Computed values

Within r2SCAN meta-GGA, gallium hafnium selenide (GaHfSe) (space group No. 129) is found to have a reflectivity for light of wavelength 450 nm of 35 %, a reflectivity for light of wavelength 550 nm of 35 %, a reflectivity for light of wavelength 633 nm of 41 % and a reflectivity for light of wavelength 650 nm of 41 %.
Within r2SCAN+rVV10, yttrium indium selenide (Y6InSe5) (space group No. 12) is found to have a reflectivity for light of wavelength 450 nm of 36 %, a reflectivity for light of wavelength 550 nm of 39 %, a reflectivity for light of wavelength 633 nm of 41 % and a reflectivity for light of wavelength 650 nm of 41 %.
ScZn4Ga (space group P6/mmm) was studied in r2SCAN meta-GGA, where its reflectivity for light of wavelength 450 nm equals 61 %, its reflectivity for light of wavelength 550 nm equals 61 %, its reflectivity for light of wavelength 633 nm equals 65 % and its reflectivity for light of wavelength 650 nm equals 66 %.
the La-Pd-Sn compound La8PdSn2 (space group No. 12) was studied in r2SCAN meta-GGA, where its reflectivity for light of wavelength 450 nm equals 53 %, its reflectivity for light of wavelength 550 nm equals 56 %, its reflectivity for light of wavelength 633 nm equals 57 % and its reflectivity for light of wavelength 650 nm equals 57 %.
Within r2SCAN meta-GGA, the Ta-Nb-Mo compound TaNbMo2 (space group No. 225) is found to have a reflectivity for light of wavelength 450 nm of 54 %, a reflectivity for light of wavelength 550 nm of 52 %, a reflectivity for light of wavelength 633 nm of 56 % and a reflectivity for light of wavelength 650 nm of 57 %.
Within r2SCAN meta-GGA, the Mg-Ta-Pt compound Mg3TaPt4 (space group No. 123) is found to have a reflectivity for light of wavelength 450 nm of 57 %, a reflectivity for light of wavelength 550 nm of 60 %, a reflectivity for light of wavelength 633 nm of 66 % and a reflectivity for light of wavelength 650 nm of 67 %.
Within r2SCAN meta-GGA, Y3Cu2In3 (space group P-62m) is found to have a reflectivity for light of wavelength 450 nm of 46 %, a reflectivity for light of wavelength 550 nm of 47 %, a reflectivity for light of wavelength 633 nm of 61 % and a reflectivity for light of wavelength 650 nm of 62 %.
yttrium scandium germanide (YScGe) (space group No. 189) was studied in r2SCAN meta-GGA, where its reflectivity for light of wavelength 450 nm equals 46 %, its reflectivity for light of wavelength 550 nm equals 45 %, its reflectivity for light of wavelength 633 nm equals 44 % and its reflectivity for light of wavelength 650 nm equals 44 %.
the Hf-Mn-Fe compound HfMnFe (space group No. 74) was studied in r2SCAN meta-GGA, where its reflectivity for light of wavelength 450 nm equals 58 %, its reflectivity for light of wavelength 550 nm equals 60 %, its reflectivity for light of wavelength 633 nm equals 58 % and its reflectivity for light of wavelength 650 nm equals 57 %.
Within r2SCAN meta-GGA, the Li-Cd-Tl compound Li6CdTl5 (space group No. 71) is found to have a reflectivity for light of wavelength 450 nm of 84 %, a reflectivity for light of wavelength 550 nm of 87 %, a reflectivity for light of wavelength 633 nm of 90 % and a reflectivity for light of wavelength 650 nm of 90 %.
Within r2SCAN meta-GGA, copper rhodium iridium sulfide (CuRhIrS4) (space group No. 74) is found to have a reflectivity for light of wavelength 450 nm of 41 %, a reflectivity for light of wavelength 550 nm of 40 %, a reflectivity for light of wavelength 633 nm of 35 % and a reflectivity for light of wavelength 650 nm of 35 %.
Within r2SCAN meta-GGA, Sr2NiCu3Si2 (space group P3m1) is found to have a reflectivity for light of wavelength 450 nm of 42 %, a reflectivity for light of wavelength 550 nm of 50 %, a reflectivity for light of wavelength 633 nm of 55 % and a reflectivity for light of wavelength 650 nm of 56 %.
titanium aluminum carbide (Ti2AlC) (space group No. 166) was studied in r2SCAN meta-GGA, where its reflectivity for light of wavelength 450 nm equals 50 %, its reflectivity for light of wavelength 550 nm equals 51 %, its reflectivity for light of wavelength 633 nm equals 51 % and its reflectivity for light of wavelength 650 nm equals 51 %.
Within r2SCAN meta-GGA, copper manganese sulfide (CuMnS2) (space group No. 115) is found to have a reflectivity for light of wavelength 450 nm of 26 %, a reflectivity for light of wavelength 550 nm of 15 %, a reflectivity for light of wavelength 633 nm of 6 % and a reflectivity for light of wavelength 650 nm of 4 %.
Within r2SCAN meta-GGA, the Mg-Ni-Ag compound Mg5NiAg4 (space group No. 123) is found to have a reflectivity for light of wavelength 450 nm of 77 %, a reflectivity for light of wavelength 550 nm of 68 %, a reflectivity for light of wavelength 633 nm of 67 % and a reflectivity for light of wavelength 650 nm of 67 %.
the Sr-Pd-Zn-Ga compound Sr2PdZnGa2 (space group No. 72) was studied in r2SCAN meta-GGA, where its reflectivity for light of wavelength 450 nm equals 53 %, its reflectivity for light of wavelength 550 nm equals 59 %, its reflectivity for light of wavelength 633 nm equals 59 % and its reflectivity for light of wavelength 650 nm equals 59 %.
Within r2SCAN meta-GGA, Ni2NbAl (space group P63/mmc) is found to have a reflectivity for light of wavelength 450 nm of 54 %, a reflectivity for light of wavelength 550 nm of 60 %, a reflectivity for light of wavelength 633 nm of 58 % and a reflectivity for light of wavelength 650 nm of 57 %.
Within r2SCAN meta-GGA, niobium nickel phosphide (NbNi2P2) (space group No. 164) is found to have a reflectivity for light of wavelength 450 nm of 50 %, a reflectivity for light of wavelength 550 nm of 53 %, a reflectivity for light of wavelength 633 nm of 56 % and a reflectivity for light of wavelength 650 nm of 56 %.
Ca2Cu4GaGe3 (space group P-4m2) was studied in r2SCAN meta-GGA, where its reflectivity for light of wavelength 450 nm equals 35 %, its reflectivity for light of wavelength 550 nm equals 63 %, its reflectivity for light of wavelength 633 nm equals 66 % and its reflectivity for light of wavelength 650 nm equals 66 %.
scandium sulfide (Sc3S2) (space group No. 167) was studied in r2SCAN meta-GGA, where its reflectivity for light of wavelength 450 nm equals 37 %, its reflectivity for light of wavelength 550 nm equals 40 %, its reflectivity for light of wavelength 633 nm equals 46 % and its reflectivity for light of wavelength 650 nm equals 49 %.
the Ca-Cu compound Ca2Cu3 (space group No. 64) was studied in r2SCAN meta-GGA, where its reflectivity for light of wavelength 450 nm equals 50 %, its reflectivity for light of wavelength 550 nm equals 60 %, its reflectivity for light of wavelength 633 nm equals 70 % and its reflectivity for light of wavelength 650 nm equals 70 %.
Within r2SCAN meta-GGA, Pt3Ga2Sb (space group Cmcm) is found to have a reflectivity for light of wavelength 450 nm of 53 %, a reflectivity for light of wavelength 550 nm of 53 %, a reflectivity for light of wavelength 633 nm of 57 % and a reflectivity for light of wavelength 650 nm of 58 %.
yttrium palladium zinc germanide (Y2Pd3ZnGe4) (space group No. 115) was studied in r2SCAN meta-GGA, where its reflectivity for light of wavelength 450 nm equals 46 %, its reflectivity for light of wavelength 550 nm equals 47 %, its reflectivity for light of wavelength 633 nm equals 50 % and its reflectivity for light of wavelength 650 nm equals 51 %.
Within r2SCAN meta-GGA, MoCrAl2B2 (space group Amm2) is found to have a reflectivity for light of wavelength 450 nm of 47 %, a reflectivity for light of wavelength 550 nm of 49 %, a reflectivity for light of wavelength 633 nm of 50 % and a reflectivity for light of wavelength 650 nm of 50 %.